Calculated properties

r2SCAN+rVV10 run on CsCdNpSe3 (Cmcm) finished: mean Cs Bader volume = 38.5 Å3, mean Cd Bader volume = 20.3 Å3, mean Np Bader volume = 22.1 Å3, mean Se Bader volume = 37.7 Å3